Computed values

At the r2SCAN level, V_N + O near the Si₃N₄/Si(001) interface (2.1 Å into the amorphous Si3N4 from interface 1) (remark: one site in one model; one charge is only metastable; the same calculation in HSE06 missed its lab check) shows a transition level above valence band of Si (+1/0) of 1.11 eV.
According to LDA, polar Pca2₁ ZrO₂ with cation-site fractions of 3.12% La and 3.12% V (stress-free, one quasi-random Zr30LaVO64 cell, single domain, axis 1 the long one and 3 along the polarization as counted from fluorite) (remark: not checked against measurements) has a piezoelectric constant e33 of -2.20 C/m², a piezoelectric constant e31 of -2.06 C/m², a piezoelectric constant e32 of -2.07 C/m², a piezoelectric constant e15 of -0.26 C/m² and a piezoelectric constant e24 of 0.81 C/m².